Calculated properties

SrRh6Sb3As (space group P-6m2) / DFT (r2SCAN) / formation energy -0.60 eV per atom
Hf3ZrC2 (space group R-3m) / DFT (r2SCAN) / formation energy -0.73 eV per atom
Ge2 Sn1 Sr2 (space group P4/mbm) / DFT (r2SCAN) / formation energy -0.61 eV per atom
Te8 Tl3 U1 Y3 (space group R-3m) / r2SCAN+rVV10 / formation energy -1.17 eV per atom
Rb2CaInBr5 (space group Cmc21) / r2SCAN+rVV10 / formation energy -1.78 eV per atom
Ca1 Ge1 Pd2 Si1 (space group P4/nmm) / DFT (r2SCAN) / formation energy -0.74 eV per atom
Co3Ni3Pt (space group P63/m) / DFT (r2SCAN) / formation energy -0.03 eV per atom
Pb3Se2Br2 (space group C2/m) / r2SCAN+rVV10 / formation energy -0.79 eV per atom
Br8 Ga1 Np1 Sn2 (space group P2/m) / r2SCAN+U / formation energy -1.12 eV per atom
Al2 Pt9 Zr1 (space group P4/mmm) / DFT (r2SCAN) / formation energy -0.86 eV per atom
Ba2SnBi2 (space group Cmc21) / r2SCAN+rVV10 / formation energy -0.88 eV per atom
C12H11NO2S (space group P-1) / r2SCAN+rVV10 / formation energy -0.03 eV per atom